Simulation summary

1. Sc3Hf3MnBi2 (space group P-62m), neutral Hf vacancy, 27-atom cell, from the pure elements: DFT (r2SCAN) (remark: doubtful: it includes the strain energy of another functional's geometry) defect formation energy 1.88 eV
2. CaLu$_2$Po$_4$ (space group P2/m, no. 10), neutral polonium vacancy defect (Vac$_{\mathrm{Po}}$) (5-fold site), 28-atom supercell, referenced to the pure elements: DFT (PBEsol) defect formation energy 3.31 eV
3. In$_2$Al$_2$PSb$_3$ (space group P$\bar{4}$m2, no. 115), neutral phosphorus vacancy defect (Vac$_{\mathrm{P}}$), 32-atom supercell, referenced to the pure elements: DFT (PBEsol) defect formation energy 2.15 eV
4. CaMg$_5$La$_2$ (space group C2/m, no. 12), neutral lanthanum antisite on the calcium site (La$_{\mathrm{Ca}}$), 32-atom supercell, referenced to the pure elements: hybrid DFT (HSE06) (remark: doubtful: it includes the strain energy of another functional's geometry) defect formation energy -0.30 eV
5. SrZn4Si3 (space group P4/mmm), neutral Zn interstitial, 32-atom cell, from the pure elements: MACE-MPA-0 (machine-learned potential) defect formation energy 1.58 eV
6. Mg$_2$CdZn$_3$O$_6$ (space group Pm, no. 6), neutral native cadmium interstitial (Cd$_{\mathrm{i}}$), 24-atom supercell, referenced to the pure elements: DFT (r2SCAN) defect formation energy 3.58 eV
7. Sc4FeRh3 (space group I4/mmm), neutral Fe vacancy, 32-atom cell, from the pure elements: DFT (PBEsol) defect formation energy 0.47 eV
8. LaCu$_6$Si$_2$ (space group P4/mmm, no. 123), neutral silicon vacancy defect (Vac$_{\mathrm{Si}}$), 36-atom supercell, referenced to the pure elements: PET-OMat-S (machine-learned potential) defect formation energy 2.00 eV
9. Pb$_3$Cd$_2$S$_5$ (space group C2/m, no. 12), neutral sulfur vacancy defect (Vac$_{\mathrm{S}}$) (site 3 of 3), 30-atom supercell, referenced to the pure elements: SCAN (remark: doubtful: it includes the strain energy of another functional's geometry) defect formation energy 2.24 eV
10. Ca$_2$ZnGa$_6$ (space group C2/m, no. 12), neutral gallium antisite on the zinc site (Ga$_{\mathrm{Zn}}$), 36-atom supercell, referenced to the pure elements: hybrid DFT (HSE06) (remark: doubtful: it includes the strain energy of another functional's geometry) defect formation energy 0.01 eV
11. Rh$_3$Pt$_5$ (space group C2, no. 5), neutral rhodium vacancy defect (Vac$_{\mathrm{Rh}}$) (next to 8 Pt and 4 Rh), 32-atom host supercell, Rh-rich regime: DFT (PBEsol) defect formation energy 1.15 eV
12. K$_4$CdCl$_6$ (tetrapotassium cadmium hexachloride) (space group R$\bar{3}$c, no. 167), neutral potassium vacancy defect (Vac$_{\mathrm{K}}$) (6-fold site), 44-atom supercell, referenced to the pure elements: r2SCAN+rVV10 defect formation energy 5.55 eV
13. Cd$_3$Hg$_3$S$_4$Se$_2$ (space group P3m1, no. 156), neutral selenium vacancy defect (Vac$_{\mathrm{Se}}$) (next to 4 Hg), 36-atom supercell, referenced to the pure elements: DFT (r2SCAN) defect formation energy 1.59 eV
14. CaMgZn$_2$Al$_2$ (space group P$\bar{3}$m1, no. 164), neutral calcium antisite on the magnesium site (Ca$_{\mathrm{Mg}}$), 36-atom supercell, referenced to the pure elements: DFT (PBEsol) defect formation energy -0.17 eV
15. PtPd$_6$Cu (space group Fm$\bar{3}$m, no. 225), neutral copper vacancy defect (Vac$_{\mathrm{Cu}}$), 32-atom supercell, referenced to the pure elements: DFT (PBEsol) (remark: doubtful) defect formation energy 1.35 eV
16. HfTi5V2N4 (space group Pm), neutral Ti vacancy (site 3 of 5), 36-atom cell, from the pure elements: DFT (r2SCAN) defect formation energy 3.79 eV
17. Ag$_4$Cu$_3$ (space group R3m, no. 160), neutral native silver interstitial (Ag$_{\mathrm{i}}$), 28-atom host supercell, Ag-rich regime: MACE-MPA-0 (machine-learned potential) defect formation energy 1.57 eV
18. SnSiGe2 (space group C222), neutral Sn vacancy (site 2 of 2), 24-atom cell, from the pure elements: MS2 (remark: doubtful: it includes the strain energy of another functional's geometry) defect formation energy 2.86 eV
19. W$_2$Si (space group I4/mcm, no. 140), neutral tungsten vacancy defect (Vac$_{\mathrm{W}}$), 24-atom host supercell, Si-rich regime: DFT (r2SCAN) defect formation energy 1.60 eV
20. Si6C5Ge (space group C222), neutral Ge-on-Si antisite (3-fold site), 72-atom cell, from the pure elements: PET-MAD-S 1.6 (machine-learned potential) defect formation energy 1.05 eV
21. MgZr$_4$InC$_2$ (space group P$\bar{6}$m2, no. 187), neutral magnesium vacancy defect (Vac$_{\mathrm{Mg}}$), 32-atom supercell, referenced to the pure elements: DFT (r2SCAN) defect formation energy 1.89 eV
22. Sr$_2$BeP$_2$ (space group Cmc2$_1$, no. 36), neutral phosphorus antisite on the beryllium site (P$_{\mathrm{Be}}$), 30-atom supercell, referenced to the pure elements: PET-OMat-S (machine-learned potential) defect formation energy 0.88 eV
23. GaAl$_6$P$_4$As$_3$ (space group R3m, no. 160), neutral hydrogen at an interstitial site (H$_{\mathrm{i}}$), 42-atom supercell, referenced to the pure elements: r2SCAN+D4 defect formation energy 1.90 eV
24. IrRh$_3$ (space group Pmmm, no. 47), neutral iridium antisite on the rhodium site (Ir$_{\mathrm{Rh}}$) (next to 2 Ir and 10 Rh), 32-atom host supercell, Ir-rich regime: r2SCAN+D3(BJ)-ATM defect formation energy -0.02 eV
25. La$_6$SiP$_2$S$_3$ (space group C2/m, no. 12), neutral silicon antisite on the phosphorus site (Si$_{\mathrm{P}}$), 36-atom supercell, referenced to the pure elements: DFT-LDA (remark: doubtful: it includes the strain energy of another functional's geometry) defect formation energy 2.06 eV
26. TiNb$_2$Mo$_3$ (space group Cmm2, no. 35), neutral molybdenum vacancy defect (Vac$_{\mathrm{Mo}}$) (next to 8 Mo), 24-atom supercell, referenced to the pure elements: DFT (r2SCAN) defect formation energy 3.67 eV
27. MnSnSb$_2$O$_8$ (space group Cmmm, no. 65), neutral oxygen vacancy defect (Vac$_{\mathrm{O}}$) (next to 1 Mn, 1 Sb and 1 Sn), 24-atom supercell, referenced to the pure elements: DFT (r2SCAN) (remark: not the ground state) defect formation energy 3.57 eV
28. Ta$_4$WC$_2$N$_3$ (space group Cm, no. 8), neutral nitrogen antisite on the carbon site (N$_{\mathrm{C}}$) (site 2 of 2), 30-atom supercell, referenced to the pure elements: PET-MAD-S 1.6 (machine-learned potential) defect formation energy -1.48 eV
29. Cu$_4$GaP$_{10}$ (space group R3m, no. 160), neutral native copper interstitial (Cu$_{\mathrm{i}}$), 30-atom supercell, referenced to the pure elements: DFT (PBEsol) defect formation energy 0.06 eV
30. AgCu$_7$ (space group Cmmm, no. 65), neutral copper vacancy defect (Vac$_{\mathrm{Cu}}$) (site 3 of 3), 32-atom host supercell, Cu-rich regime: DFT (r2SCAN) defect formation energy 0.96 eV
31. BaSrTiSe$_4$ (space group P2$_1$/m, no. 11), neutral barium vacancy defect (Vac$_{\mathrm{Ba}}$), 28-atom supercell, referenced to the pure elements: PET-MAD-S 1.6+D3(BJ) (machine-learned potential) defect formation energy 7.17 eV
32. Zn4S2SeTe (space group Pmm2), neutral Se vacancy, 32-atom cell, from the pure elements: MACE-MPA-0+D3(BJ) (machine-learned potential) defect formation energy 3.44 eV